According to r²SCAN, Mn3ScB2 (P6/mmm, no. 191) has an average partial charge on scandium by Bader partitioning of 1.55 e, an average partial charge on manganese by Bader partitioning of 0.18 e and an average partial charge on boron by Bader partitioning of -1.04 e.